## amorphous SiO2 with 4.1 OH per nm², reaction Mo(cht)(CO)3 → Mo(cht)(CO)2* + CO (Mo(cht)(CO)3 = tricarbonyl(cycloheptatriene)molybdenum) at a full inhibitor layer of (dimethylamino)trimethylsilane (bound by SiMe3(NMe2) + H* → SiC3H9* + C2H7N; 2.8 per nm²), 1.45 nm² cell, gas at 10 Pa
transition-state theory on rev-vdW-DF2//r²SCAN+rVV10 results
remark: not checked against measurements; a spectator ligand has slipped on or left its metal; from a constrained structure, not a true saddle; one patch of a glass that a learned potential made; the slab has a lower form; with estimated vibrations
log10 of the rate constant from the adsorbed state in s⁻¹ at 250 °C: -18.6